- orthorhombic zinc silicon nitride in Pna2_1: r2SCAN+D3(BJ)-ATM volume 10.2 Å^3/atom
- Mn2Si2Y in I4/mmm: DFT (r2SCAN) calculated bandgap 0.00 eV